Calculated properties

PBE+D3 gives trigonal Ba$_{3}$Bi$_{2}$TeO$_{9}$ in P$\bar{3}$c1 a ΔE$_{f}$ of -2.0 eV per atom.
HSE06 predicts that rutile magnesium fluoride in P4$_{2}$/mnm has a calculated band gap E$_{g}$ of 9.4 eV. Experimentally, MgF2 (P42/mnm) has an optical gap of 11.8 eV (single crystal).